First-principles data

Task: estimate the DFT (r2SCAN) result for NiWTi2 (110) (P4/mmm) (film thickness 8.8 Å).
Answer: surface energy γ 2.44 J m⁻²

Task: estimate the DFT (LDA) result for IrNaK2H6 (110) (Fm-3m) (film thickness 8.5 Å) (remark: doubtful: it includes the strain energy of another functional's geometry).
Answer: surface energy γ 0.53 J m⁻²

Q: What does TM give for PdBaP (100) (I41md) (film thickness 6.6 Å) (remark: doubtful: it includes the strain energy of another functional's geometry)?
A: The surface energy γ is 1.04 J m⁻².

Q: What does hybrid DFT (HSE06) give for HgK2Te2 (110) (C2/m) (film thickness 14.6 Å) (remark: doubtful: it includes the strain energy of another functional's geometry)?
A: The surface energy γ is 0.18 J m⁻².

Task: estimate the DFT (r2SCAN) result for Ni3PdCo4 (010) (C2/m) (film thickness 3.8 Å).
Answer: surface energy γ 2.29 J m⁻²

Q: What does DFT-PBEsol give for Bi2NbCaO8 (010) (Cmmm) (film thickness 3.6 Å)?
A: The surface energy γ is 1.09 J m⁻².

Q: What does r²SCAN+D3(BJ) give for W6Ta (10-10) (R-3) (film thickness 6.8 Å) (remark: doubtful: it includes the strain energy of another functional's geometry)?
A: The surface energy γ is 4.22 J m⁻².

Task: estimate the DFT (r2SCAN) result for Ru2Si (001) (C2/m) (film thickness 5.4 Å).
Answer: surface energy γ 2.61 J m⁻²

Q: What does DFT (r2SCAN) give for SnZrTe4 (110) (Imma) (film thickness 11.2 Å)?
A: The surface energy γ is 0.20 J m⁻².

Q: What does r²SCAN+SOC give for the (110) surface of MgPdAuZn (F-43m) (8.8 Å film)?
A: The surface energy γ is 1.07 J m⁻².

Task: estimate the DFT (r2SCAN) result for Mn3Sr2As2O2 (100) (I4/mmm) (film thickness 7.8 Å) (remark: doubtful).
Answer: surface energy γ 1.04 J m⁻²

Task: estimate the PET-MAD-S 1.6 (machine-learned potential) result for BiAu5S4 (100) (P-1) (film thickness 8.1 Å).
Answer: surface energy γ 0.22 J m⁻²

Q: What does DFT (r2SCAN) give for InPt4 (001) (Imma) (film thickness 6.9 Å)?
A: The surface energy γ is 1.70 J m⁻².

Q: What does DFT-PBEsol give for Mo2Ti2N3 (100) (I4/mmm) (film thickness 8.4 Å)?
A: The surface energy γ is 1.88 J m⁻².

Q: What does r²SCAN+SOC give for the (0001) surface of Pt7Ag2 (P-31m) (13.8 Å film) (remark: doubtful: it includes the strain energy of another functional's geometry)?
A: The surface energy γ is 1.41 J m⁻².

Task: estimate the hybrid DFT (HSE06) result for Zn2Ca2Sr (100) (Cmmm) (film thickness 8.8 Å) (remark: doubtful: it includes the strain energy of another functional's geometry).
Answer: surface energy γ 0.63 J m⁻²